Q: What does r²SCAN give for GaAuTi in No. 216?
A: The powder SHG coefficient is 9.87 pm/V, the max. d_SHG (all polarizations parallel) is 13.5 pm/V, the refractive index is 4.725 and the nonlinear optical Miller delta δM is 0.001 pm/V.

Task: estimate the r²SCAN result for AlBiSe3 in No. 40.
Answer: powder SHG coefficient 13.4 pm/V, max. d_SHG (all polarizations parallel) 20.0 pm/V and nonlinear optical Miller delta δM 0.047 pm/V

Q: What does r²SCAN give for Ag3SbO4 in No. 91?
A: The powder SHG coefficient is 0.00 pm/V and the max. d_SHG (all polarizations parallel) is 0.00 pm/V.

Q: What does r²SCAN give for Ca3La4O9 in R3?
A: The powder SHG coefficient is 2.50 pm/V, the max. d_SHG (all polarizations parallel) is 3.62 pm/V and the nonlinear optical Miller delta δM is 0.111 pm/V.

Q: What does r²SCAN give for InAuZr in No. 216?
A: The powder SHG coefficient is 360 pm/V, the max. d_SHG (all polarizations parallel) is 492 pm/V, the refractive index is 4.55 and the nonlinear optical Miller delta δM is 0.047 pm/V.

Q: What does r²SCAN give for ordered ZnSe0.25S0.75 in No. 215?
A: The powder SHG coefficient is 10.3 pm/V, the max. d_SHG (all polarizations parallel) is 14.1 pm/V, the refractive index is 2.38 and the nonlinear optical Miller delta δM is 0.102 pm/V.

Q: What does r²SCAN give for weberite-type TaHo3O7?
A: The powder SHG coefficient is 0.16 pm/V, the max. d_SHG (all polarizations parallel) is 0.22 pm/V and the nonlinear optical Miller delta δM is 0.005 pm/V.

Task: estimate the r²SCAN result for Ge(BF4)2 in C2.
Answer: powder SHG coefficient 0.50 pm/V, max. d_SHG (all polarizations parallel) 0.69 pm/V and nonlinear optical Miller delta δM 0.271 pm/V

Q: What does r²SCAN give for ZnAl2Se4 in I-4?
A: The powder SHG coefficient is 12.4 pm/V, the max. d_SHG (all polarizations parallel) is 17.0 pm/V and the nonlinear optical Miller delta δM is 0.125 pm/V.

Q: What does r²SCAN give for Nb6Ba3Si4O26 in No. 189?
A: The powder SHG coefficient is 0.99 pm/V, the max. d_SHG (all polarizations parallel) is 1.43 pm/V and the nonlinear optical Miller delta δM is 0.029 pm/V.

Q: What does r²SCAN give for Na3La2B3O9 in No. 38?
A: The powder SHG coefficient is 1.25 pm/V, the max. d_SHG (all polarizations parallel) is 1.79 pm/V and the nonlinear optical Miller delta δM is 0.154 pm/V.

Q: What does r²SCAN give for IrBaNaH6 in No. 216?
A: The powder SHG coefficient is 5.18 pm/V, the max. d_SHG (all polarizations parallel) is 7.08 pm/V, the refractive index is 1.864 and the nonlinear optical Miller delta δM is 0.342 pm/V.

Task: estimate the r²SCAN result for Sn2CdBeP4 in No. 82.
Answer: powder SHG coefficient 52.0 pm/V, max. d_SHG (all polarizations parallel) 71.0 pm/V and nonlinear optical Miller delta δM 0.064 pm/V

Q: What does r²SCAN give for Ag3PSe4 in I-42m?
A: The powder SHG coefficient is 61.4 pm/V, the max. d_SHG (all polarizations parallel) is 83.9 pm/V and the nonlinear optical Miller delta δM is 0.125 pm/V.

Q: What does r²SCAN give for Bi6TiV2O16 in C2?
A: The powder SHG coefficient is 2.45 pm/V, the max. d_SHG (all polarizations parallel) is 4.00 pm/V and the nonlinear optical Miller delta δM is 0.028 pm/V.

Task: estimate the r²SCAN result for AgAlS2 in Pna21.
Answer: powder SHG coefficient 2.09 pm/V, max. d_SHG (all polarizations parallel) 4.59 pm/V and nonlinear optical Miller delta δM 0.028 pm/V